Calculated properties

formula; symmetry; case; theory; result
ordered Cd0.5Hg0.5Se0.5Te0.5; Pmm2; -2% biaxial strain in the (001) plane; PBEsol+SOC; "strain energy per atom 3.476 meV per atom; half-trace of the in-plane stress tensor (compression negative) -0.862 GPa"
ordered SnSe0.5Te0.5; Cm; +0.75% uniaxial strain along [001]; MACE-MPA-0 (machine-learned potential); "strain energy per atom 0.184 meV per atom; longitudinal stress in uniaxial tension (+) or compression (−) 0.250 GPa"
WNbO4; Cmmm; +1.6% uniaxial strain along [010], other dimensions held; PET-OMAD-S (machine-learned potential); "strain energy per atom 5.440 meV per atom; longitudinal stress in uniaxial tension (+) or compression (−) 9.226 GPa"
ordered NiGe0.5Si0.5; Pmc21; +3% biaxial strain in the (001) plane, other dimensions held; PET-MAD-S 1.6 (machine-learned potential); "strain energy per atom 19.94 meV per atom; half-trace of the in-plane stress tensor (compression negative) 7.858 GPa"
Zn2SeTe; P3m1; +2% uniaxial strain along [0001]; SevenNet-l3i5 (machine-learned potential); "strain energy per atom 2.652 meV per atom; longitudinal stress in uniaxial tension (+) or compression (−) 1.588 GPa"
Cu2AgCo; C2/m; +1% biaxial strain in the (001) plane; EAM (force field); "strain energy per atom 0.500 meV per atom; half-trace of the in-plane stress tensor (compression negative) 0.576 GPa"
CaAuAs; P63/mmc; +2% biaxial strain in the (10-10) plane, other dimensions held; vdW-DF-cx; "strain energy per atom 7.851 meV per atom; half-trace of the in-plane stress tensor (compression negative) 2.645 GPa"
β-FeP4; -; -4.5% biaxial strain in the (001) plane, other dimensions held; PET-OMat-S (machine-learned potential); "strain energy per atom 77.04 meV per atom; half-trace of the in-plane stress tensor (compression negative) -21.44 GPa"
tetragonal SrTiO3; I4/mcm; +2% uniaxial strain along [001]; DFT-r2SCAN; "strain energy per atom 3.788 meV per atom; longitudinal stress in uniaxial tension (+) or compression (−) 4.974 GPa"
ordered Sn0.375Ge0.375Si0.25; P3m1; +1% biaxial strain in the (11-20) plane, other dimensions held; GFN1-xTB (tight binding); "strain energy per atom 2.412 meV per atom; half-trace of the in-plane stress tensor (compression negative) 1.427 GPa"
ordered LaAl0.5In0.5Ge0.5Si0.5; Imm2; +0.75% uniaxial strain along [100]; PET-OMat-S (machine-learned potential); "strain energy per atom 0.307 meV per atom; longitudinal stress in uniaxial tension (+) or compression (−) 0.509 GPa"
ordered Hf0.6Ti0.4N; R-3m; +1% uniaxial strain along [11-20], other dimensions held; MACE-MPA-0 (machine-learned potential); "strain energy per atom 1.490 meV per atom; longitudinal stress in uniaxial tension (+) or compression (−) 4.325 GPa"